First-principles data

TiNbSbO₆ (P1̄, triclinic)
functional: r²SCAN+U
net magnetic moment: 0.00 μB/atom

MnInO₃ (P6₃/mmc, hexagonal)
functional: r²SCAN
remark: the magnetic order is undecided
net magnetic moment: 0.00 μB/atom

AgAsF6 (R-3)
functional: r²SCAN+rVV10
net magnetic moment: 0.00 μB/atom

Ti3SiC (Pm-3m)
functional: r²SCAN
net magnetic moment: 0.00 μB/atom